Computed values

formula; space group; case; theory; remark; result
wurtzite gallium nitride; -; P_{N}–F_{i} center, charge +3; r2SCAN meta-GGA; such values missed their lab check; ΔE_B(N 1s) w.r.t. perfect bulk (initial-state approx., 1 atom, 3.8 Å from defect center) 0.86 eV
gaseous Ni(CH2CHCH2)2; -; -; ωB97X-D3(BJ); -; dipole moment 0.00 D
gas-phase dissociative ionization e⁻ + CH2=C=O → CHCO⁺ + H + 2 e⁻; -; parent molecule: ketene; CCSD(T)//ωB97X-D3(BJ); -; reaction threshold energy from thermochemistry at 0 K 14.44 eV
an interstitial N2 molecule in amorphous In-Ga oxide (In:Ga = 1:1); -; charge 0, as an N2 molecule, with N bonded to In at 2.60 Å, and N bonded to Ga at 2.28 Å; r2SCAN meta-GGA; a learned potential made the glass; "distance between the two bonded nitrogen atoms 1.092 Å; largest harmonic vibrational wavenumber with only the defect atoms free to move 2412 cm-1; average partial charge of that nitrogen from Bader analysis -0.04 e"
SiBr* → Br* + Si* on Mo(321); -; -; harmonic transition-state theory on r²SCAN+rVV10//rev-vdW-DF2; "the same calculation in rev-vdW-DF2 missed its lab check on barriers; the saddle is mainly another motion than the bond's breaking"; "log10 of the forward rate coefficient in s⁻¹ at 200 °C 10.0; log10 of the forward rate coefficient in s⁻¹ at 300 °C 10.4; log10 of the forward rate coefficient in s⁻¹ at 400 °C 10.7; log10 of the reverse rate constant in s⁻¹ at 300 °C, per site at unit coverages -10.1"
the gas-phase reaction Ni(EtCp)2 → Ni(EtCp) + EtCp; -; -; a collision-limit estimate on r²SCAN-D4//PBE0-D3(BJ) with Lindemann falloff; not checked against measurements; log10(k_max / s⁻¹) at 300 °C in 100 Pa N2, with k_max an upper bound on the rate constant -13.1
Ni(PF3) adsorbed on the (010) surface of NiSi with mixed Ni/Si termination (lattice parameters b < a < c); -; -; rev-vdW-DF2; this method missed its lab check; E_f (vs. Ni(s), HF(g), PH3(g), H2(g)) -3.32 eV
β-Si3N4(0001) surface with 6.0 NH2 and 6.0 NH groups per nm²; -; "C atom (in C5H15N2Si; bonded to 3 H and Si) of the adsorbed product of the step N-H* + SiMe2(NMe2)2 → N-SiMe(NMe2)2* + CH4, coverage 0.67 per nm²"; r²SCAN on r²SCAN+rVV10 geometries; the product may have lower forms; "ground-state partial charge on C from Bader analysis -0.76 e; C Bader charge (core-hole state, incl. hole charge) -1.41 e; increase in the adsorbate's Bader electron population with the core hole (an overestimate of the charge transfer) 0.11"
a free-standing (211) film of 5 cation layers cut from antipolar orthorhombic (Pbca) ZrO2; -; indexed on a 10.1 × 5.3 × 5.1 Å cell, at +1.5% biaxial strain, bare; LDA on r²SCAN+rVV10 geometries; not checked against measurements; "E_surf (mean of both faces, relative to the equally strained crystal) 1.5 J m-2; energy relative to the unstrained bulk monoclinic (P21/c) phase 502.1 meV per cation; bulk energy difference ΔE (equally strained parent crystal minus unstrained monoclinic P21/c) 66.0 meV per cation; abs(E_vac(top face) − E_vac(bottom face)) 0.00 eV"
single Zr atom on unsupported graphene with a six-carbon hole (one ring) functionalized with H, one per rim atom on all 6 rim atoms; -; -; HSE06+rVV10 on r²SCAN+rVV10 geometries; "the same calculation in r2SCAN+rVV10 missed its lab check; a site away from the opening is lower"; "depth of the deepest binding site below the free-atom energy (positive if bound) 2.40 eV; relative energy of the deepest site (zero: adatom on pristine sheet) -0.40 eV"
germanium (100) surface in the 2×1 reconstruction with one bromine atom at each end of every dimer; -; etch step (*Ge)2(*GeBr)GeBr + HBr(g) → (*Ge)2GeBr2 + *GeHBr (HBr breaking the Ge-Ge dimer bond), 1.28 nm² cell; rev-vdW-DF2//r²SCAN+rVV10; not checked against measurements; "energy of adsorption before reaction (negative = favourable) -0.19 eV; energy of reaction (infinitely separated reactants to product) 0.38 eV"
aqueous-phase hydrolysis of the Ge-Si linkage by water in the GeH(OH)2-SiH3 cluster representing SiGe; -; 3 further explicit waters, in pure water, direct path with no adduct; B3LYP-D4/C-PCM; "this method missed its lab check; ωB97M-V's barriers for Ge and SiGe are far above those from measured etch rates"; Gibbs free energy increase at 25 °C between the two points that define the ωB97M-V barrier 173.2 kJ/mol
TiCl4(ad) + Al(N(CH3)2)2(ad) → TiCl3(ad) + Al(N(CH3)2)2Cl(ad) on Al3Ti(110) (Al-terminated); -; -; RPBE//rev-vdW-DF2; this method puts whole depositions too far uphill; ΔE_r (each adsorbed species calculated separately) 0.08 eV
vacancy on the hcp Ru(10-10) surface; -; in a larger cell of 165 sites, ideal cut, lowest-energy termination; RPBE; the same calculation in r2SCAN missed its lab check on pure metals' adatoms; "activation energy for migration along [010] 1.44 eV; activation energy for migration across [010] 1.44 eV"
surface step H2O* + I* → HI* + OH* on the Al/Ni-terminated (110) face of NiAl; -; -; RPBE//rev-vdW-DF2; -; reaction barrier referenced to the separately adsorbed reactants 1.22 eV
MoSi2 (molybdenum disilicide); I4/mmm, no. 139; isolated [001] wire in vacuum, 0.44 nm in diameter,, 9 atoms per repeat, as Mo3Si6, 300 K, current along the wire; RPBE on rescaled r²SCAN geometries; "not checked against measurements; partly reconstructed from the ideal cut"; "ballistic-limit conductance (chemical potential shift Δμ = -0.2 eV) 2.38 G₀; ballistic-limit conductance (chemical potential shift Δμ = -0.1 eV) 1.92 G₀; ballistic-limit conductance (chemical potential shift Δμ = +0.1 eV) 1.54 G₀; ballistic-limit conductance (chemical potential shift Δμ = +0.2 eV) 1.51 G₀"
Mo3Al; Pm-3n, no. 223; anti-site disordering, long-range order parameter 0.00, where 1 is ordered and 0 random; DFT (PBEsol); -; "mass density 8.57 g cm⁻³; ΔV/V_0 vs. the defect-free crystal with equal site count (uncertainty ≥ 0.5 percentage points) 3.2 %"
InGaZnO4 (R3m) with Sb on 6.25% of the Ga sites (7.7×10²⁰ cm⁻³); -; crystal with Ga and Zn in separate layers, periodic array of neutral dopants, at the undoped r2SCAN lattice, no spin-orbit coupling; TASK on r²SCAN geometries; not checked against measurements; "calculated ⟨E⟩ − E_v of the impurity band in the bandgap 1.91 eV; calculated in-gap impurity band minimum (energy above the VBM) 1.71 eV; calculated top of the impurity band in the band gap, measured from the valence band maximum 1.96 eV; fractional occupancy f of the in-gap impurity band 100 %; fraction of the in-gap impurity band localized on Sb 32 %; contribution of the atoms neighboring Sb to the in-gap impurity band 49 %"
bare Rh(111) slab; -; Cl atom (bonded to 3 Rh of the surface) of the adsorbed product of the step MoCl5 → MoCl4* + Cl*, coverage 1.01 per nm²; r²SCAN+rVV10; the product may have lower forms; "distance from Cl to the nearest surface Rh atom 2.43 Å; largest Cl(adsorbate)–Rh(surface) bond distance 2.44 Å; z coordinate relative to the highest non-hydrogen atom of the slab without adsorbate 1.9 Å"
S at the Cu(111)/Ta2N(0001) coincidence interface (trigonal Ta2N, Ta-terminated); -; substituting for Cu 0.7 Å from the interface plane, one solute atom per 0.72 nm², matched at 13:9 surface cells, rotated by 13.9°, Ta2N strained by -1.2% and -1.2%; r2SCAN meta-GGA; "not checked against measurements; an idealized interface, with no sites tried inside the Ta2N"; solute segregation energy, referenced to a substitutional site in bulk Cu (negative values favour segregation) -0.87 eV
amorphous In-Ga-Zn oxide (In:Ga:Zn = 1:1:4); -; "O atom (bonded to 1 In, 1 Ga and 1 Zn; 3.60 Å from the defect) at an O vacancy (charge 0; the missing O was bonded to 1 Ga and 2 Zn; nearest metals Zn at 1.5 Å, Ga at 1.6 Å, Zn at 1.8 Å, Zn at 3.4 Å and In at 3.6 Å)"; r2SCAN meta-GGA; "not checked against measurements; a learned potential made the glass; with the core hole its sign may differ"; "initial-state contribution to the O 1s binding energy shift from the average over O atoms in the defect-free film -0.21 eV; defect-induced initial-state shift in the O 1s binding energy of the same atom -0.02 eV"
Si dangling bond (backed by three O) with added H near the interface of SiO2 on Si(110); -; 4.3 Å into the amorphous SiO2 from interface 2; HSE06 hybrid DFT; "one site in one model; a lower structure may be missing; this method missed its lab check"; "binding energy E_b referenced to an isolated H atom, positive for a bound state, with the defect charge unchanged at 0 4.25 eV; H binding energy with respect to the isolated atom, Fermi energy at the valence-band edge of Si (positive if binding is favourable) 3.40 eV; E_bind (isolated H atom reference, E_F = E_V + E_g/2 of Si, > 0 if bound) 3.96 eV; energy gained on binding a free hydrogen atom when the Fermi level lies at the conduction band minimum of silicon 4.25 eV"
gaseous SO2; -; name: sulfur dioxide; ωB97M-V without VV10//ωB97X-D3(BJ); -; dipole moment 1.77 D
3R-molybdenum disulfide; -; N_{S} center, on the 3a site with 3 Mo neighbours at a mean 2.40 Å; r²SCAN+rVV10 with HSE06 band edges; "may be too deep; only probably shallow; this method missed its lab check"; "(0/-1) acceptor level above the valence band 0.15 eV; (0/-1) acceptor level below the conduction band 1.27 eV"